Calculated properties

Q: What does HSE06 give for TiCuAl2 (space group P4/mmm)?
A: The mean density of states in a window of roughly ±0.2 eV centred on EF is 0.338 states/eV per atom and the avg. Fermi velocity vF is 6.002 10⁵ m/s.

Q: What does LDA give for hexagonal Co3N?
A: The mean density of states in a window of roughly ±0.2 eV centred on EF is 1.290 states/eV per atom, the spin polarization near EF is -32.80 % and the largest on-site spin moment is 0.663 μ_B.

Task: estimate the LDA result for BiIn2SbTe6 (space group Pm) (-3% biaxial strain in the (001) plane).
Answer: mean density of states in a window of roughly ±0.2 eV centred on EF 0.115 states/eV per atom

Task: estimate the SCAN result for Zr2InN (space group R-3m) (at the lattice parameters of Ti2InN).
Answer: mean density of states in a window of roughly ±0.2 eV centred on EF 0.299 states/eV per atom and avg. Fermi velocity vF 5.133 10⁵ m/s

Task: estimate the PBEsol result for TaOsRh2 (space group P4/mmm).
Answer: mean density of states in a window of roughly ±0.2 eV centred on EF 0.715 states/eV per atom, avg. Fermi velocity vF 4.957 10⁵ m/s, ν (Hill average) 0.264, vL (polycrystal) 5.758 km/s, vt (polycrystal) 3.260 km/s and elastic Debye temperature θD 443.8 K

Q: What does PBEsol+SOC give for Sn3Se4Te2 (space group P-3m1)?
A: The mean density of states in a window of roughly ±0.2 eV centred on EF is 0.238 states/eV per atom.

Q: What does WC give for ScHf2B6 (space group P6/mmm)?
A: The mean density of states in a window of roughly ±0.2 eV centred on EF is 0.163 states/eV per atom.

Q: What does AM05 give for V2Mn3 (space group I4/mmm)?
A: The mean density of states in a window of roughly ±0.2 eV centred on EF is 1.092 states/eV per atom.

Task: estimate the r²SCAN+rVV10 result for Mo4Se3 (space group R-3m).
Answer: mean density of states in a window of roughly ±0.2 eV centred on EF 0.506 states/eV per atom

Q: What does MS2 give for In2Ga2N3As (space group Pmm2)?
A: The mean density of states in a window of roughly ±0.2 eV centred on EF is 0.105 states/eV per atom.

Task: estimate the r²SCAN+rVV10 result for Ti2Nb2CN3 (space group P4mm).
Answer: mean density of states in a window of roughly ±0.2 eV centred on EF 0.401 states/eV per atom

Q: What does r²SCAN+rVV10 give for PbPtS3Te (space group P3m1)?
A: The mean density of states in a window of roughly ±0.2 eV centred on EF is 0.344 states/eV per atom.

Q: What does HSE06 give for Ba4Cu (space group Pm-3m) (at the lattice parameters of Ba4Pt)?
A: The mean density of states in a window of roughly ±0.2 eV centred on EF is 0.782 states/eV per atom.

Task: estimate the vdW-DF2 result for Y2In2S (space group R-3m).
Answer: mean density of states in a window of roughly ±0.2 eV centred on EF 0.683 states/eV per atom

Task: estimate the OFR2 result for ErCu4Zn (space group F-43m).
Answer: mean density of states in a window of roughly ±0.2 eV centred on EF 0.907 states/eV per atom, spin polarization near EF -47.43 % and largest on-site spin moment 2.674 μ_B

Task: estimate the BEEF-vdW result for Y3Ru2In (space group P4/mmm) (+2% (110) biaxial strain).
Answer: mean density of states in a window of roughly ±0.2 eV centred on EF 0.560 states/eV per atom, strain energy per atom 5.818 meV atom⁻¹ and mean in-plane stress (negative in compression) 2.075 GPa

Q: What does AM05 give for TiSi (space group P4/mmm) (at the lattice parameters of TiAl) (remark: doubtful)?
A: The mean density of states in a window of roughly ±0.2 eV centred on EF is 0.575 states/eV per atom.

Q: What does r²SCAN give for Ca3In2Al (space group Cmmm)?
A: The mean density of states in a window of roughly ±0.2 eV centred on EF is 0.398 states/eV per atom, the direction-averaged ωp is 6.018 eV and the ⟨ρλ⟩ (orientational average) is 13.06 10⁻¹⁶ Ω m².

Q: What does HSE06 give for LaAu4In2 (space group I4/mmm)?
A: The mean density of states in a window of roughly ±0.2 eV centred on EF is 0.253 states/eV per atom.

Q: What does PBEsol give for V4WRu (space group Cmmm) (-2% (001) biaxial strain)?
A: The mean density of states in a window of roughly ±0.2 eV centred on EF is 0.491 states/eV per atom, the strain energy per atom is 14.12 meV atom⁻¹ and the mean in-plane stress (negative in compression) is -8.808 GPa.

Q: What does BEEF-vdW give for Nb2VMo (space group Fm-3m)?
A: The mean density of states in a window of roughly ±0.2 eV centred on EF is 1.323 states/eV per atom, the avg. Fermi velocity vF is 4.722 10⁵ m/s, the Voigt–Reuss–Hill shear modulus is 42.02 GPa, the VRH-averaged elastic modulus E is 117.5 GPa, the C11 is 287.8 GPa and the C12 is 144.0 GPa.

Q: What does LDA (VWN) give for Ta4Au (space group I4/m)?
A: The mean density of states in a window of roughly ±0.2 eV centred on EF is 0.868 states/eV per atom.

Q: What does OFR2 give for Pt5InP (space group P4/mmm)?
A: The mean density of states in a window of roughly ±0.2 eV centred on EF is 0.186 states/eV per atom.

Task: estimate the rSCAN result for Nb5Al3 (space group Cmmm) (on the lattice of Nb5In3).
Answer: mean density of states in a window of roughly ±0.2 eV centred on EF 0.679 states/eV per atom

Q: What does r²SCAN+D3(BJ) give for Y2Cu2In (space group Immm) (at the lattice parameters of Y2Ir2In)?
A: The mean density of states in a window of roughly ±0.2 eV centred on EF is 0.717 states/eV per atom.

Task: estimate the PBEsol result for VTiSi (space group I4/mmm).
Answer: mean density of states in a window of roughly ±0.2 eV centred on EF 0.831 states/eV per atom, Voigt–Reuss–Hill shear modulus 59.92 GPa, VRH-averaged elastic modulus E 159.9 GPa, C11 197.8 GPa, C12 153.3 GPa and C13 107.5 GPa

Q: What does r²SCAN give for CaLaRhCu (space group Amm2)?
A: The mean density of states in a window of roughly ±0.2 eV centred on EF is 0.593 states/eV per atom, the avg. Fermi velocity vF is 4.127 10⁵ m/s, the Voigt–Reuss–Hill shear modulus is 23.78 GPa, the VRH-averaged elastic modulus E is 62.62 GPa, the ν (Hill average) is 0.317 and the vL (polycrystal) is 3.809 km/s.

Task: estimate the r²SCAN result for Ca2AgIn (space group P4/mmm).
Answer: mean density of states in a window of roughly ±0.2 eV centred on EF 0.611 states/eV per atom, direction-averaged ωp 5.507 eV, bare in-plane plasma frequency ωp,ab 5.943 eV, unscreened plasma frequency along c 4.510 eV, ⟨ρλ⟩ (orientational average) 12.67 10⁻¹⁶ Ω m² and bulk resistivity × MFP, basal plane 11.76 10⁻¹⁶ Ω m²

Q: What does WC+SOC give for NbTi2Ru (space group P4/mmm)?
A: The mean density of states in a window of roughly ±0.2 eV centred on EF is 0.888 states/eV per atom and the avg. Fermi velocity vF is 3.845 10⁵ m/s.

Q: What does HSE06 give for Ca4PdZn (space group P4/mmm)?
A: The mean density of states in a window of roughly ±0.2 eV centred on EF is 0.599 states/eV per atom.

Task: estimate the LDA result for Nb2S (space group P4/nmm).
Answer: mean density of states in a window of roughly ±0.2 eV centred on EF 0.624 states/eV per atom

Task: estimate the WC result for PtAu (space group P-3m1).
Answer: mean density of states in a window of roughly ±0.2 eV centred on EF 0.952 states/eV per atom and avg. Fermi velocity vF 4.348 10⁵ m/s